Computed values

PBEsol (partly with r²SCAN force constants) + T-matrix and Boltzmann transport gives vanadium replacing C in 3C-SiC (q = +3, V relaxed off-site to a vacancy–interstitial-like geometry, no electron–phonon scattering, defect density 1e20 cm⁻³) (remark: the same calculation in r2SCAN missed its lab check on dopants that give free carriers; the defect's scattering is probably a little low; may not be converged in the phonon mesh) a phonon thermal conductivity at 200 K of 210 W m⁻¹ K⁻¹, a phonon thermal conductivity at 400 K of 122 W m⁻¹ K⁻¹ and a phonon thermal conductivity at 600 K of 90.4 W m⁻¹ K⁻¹. PBEsol (partly with r²SCAN force constants) + T-matrix and Boltzmann transport gives W on Si's site in diamond cubic Si in Fd-3m (neutral, 2 unpaired electrons, 1e20 defects/cm³) (remark: the same calculation in r2SCAN missed its lab check; leaves out scattering by the defect's spin or reorientation; from a small supercell, whose images affect the defect strongly) a phonon thermal conductivity at 200 K of 60.5 W m⁻¹ K⁻¹, a phonon thermal conductivity at 400 K of 37.4 W m⁻¹ K⁻¹ and a phonon thermal conductivity at 600 K of 27.6 W m⁻¹ K⁻¹. HSE06 (partly with r²SCAN force constants) + T-matrix and Boltzmann transport predicts that Hf_{Ga} in GaInZnO4 in R3m (ordered structure, charge state +1, phonon-carrier scattering neglected, defect concentration 1×10²⁰ cm⁻³, directionally averaged) (remark: the same calculation in r2SCAN missed its lab check on dopants that give free carriers; the defect's scattering is probably a little low; the real, disordered material conducts heat much less well) has a phonon thermal conductivity at 200 K of 34.7 W m⁻¹ K⁻¹, a phonon thermal conductivity at 400 K of 15.7 W m⁻¹ K⁻¹ and a phonon thermal conductivity at 600 K of 10.2 W m⁻¹ K⁻¹. PBEsol (partly with r²SCAN force constants) + T-matrix and Boltzmann transport predicts that S_{C} in C in Fd-3m (1 × 10²⁰ cm⁻³ defects in the +1 charge state, 1 unpaired electron each, excluding scattering by free carriers) (remark: the same calculation in r2SCAN missed its lab check on dopants that give free carriers; leaves out scattering by the defect's spin or reorientation; from a small supercell, whose images affect the defect strongly; the force constants are rough) has a phonon thermal conductivity at 200 K of 974 W m⁻¹ K⁻¹, a phonon thermal conductivity at 400 K of 440 W m⁻¹ K⁻¹ and a phonon thermal conductivity at 600 K of 376 W m⁻¹ K⁻¹. r²SCAN + T-matrix and Boltzmann transport gives C_{Ga} in monoclinic Ga2O3 (tetrahedral Ga site, +1 charge state, off-center C, free-carrier scattering neglected, defect concentration 1 × 10²⁰ cm⁻³, directionally averaged) (remark: this method missed its lab check on dopants that give free carriers; the defect's scattering is probably a little low) a phonon thermal conductivity at 200 K of 23.0 W m⁻¹ K⁻¹, a phonon thermal conductivity at 400 K of 11.5 W m⁻¹ K⁻¹ and a phonon thermal conductivity at 600 K of 7.77 W m⁻¹ K⁻¹. PBEsol (partly with r²SCAN force constants) + T-matrix and Boltzmann transport gives F_{i} in c-BN ([defect] = 1×10²⁰ cm⁻³, q = -1, ignoring scattering from mobile carriers) (remark: the same calculation in r2SCAN missed its lab check on dopants that give free carriers; the defect's scattering is probably a little low) a phonon thermal conductivity at 200 K of 675 W m⁻¹ K⁻¹, a phonon thermal conductivity at 400 K of 288 W m⁻¹ K⁻¹ and a phonon thermal conductivity at 600 K of 232 W m⁻¹ K⁻¹.